{"formula": "4H-SiC", "sg": "P63mc", "case": "Ge on Si's site next to O on C's site, 4H polytype, charge +2, C3v symmetry, atom: the defect's O, with 3 Si and 1 Ge as neighbours", "xc": "HSE06 at r2SCAN's lattice", "single-atom (Einstein) wavenumber (stiffest axis, with all other atoms held) [cm-1]": 417}
{"formula": "c-silicon", "case": "Se_Si-N_Si associate, charge 0, C3v symmetry, atom: the defect's N, with 3 Si as neighbours", "xc": "r²SCAN", "remark": "a nearby empty level may soften the modes too much", "single-atom (Einstein) wavenumber (stiffest axis, with all other atoms held) [cm-1]": 611, "single-atom (Einstein) wavenumber (middle axis, with all other atoms held) [cm-1]": 604, "single-atom (Einstein) wavenumber (softest axis, with all other atoms held) [cm-1]": 346}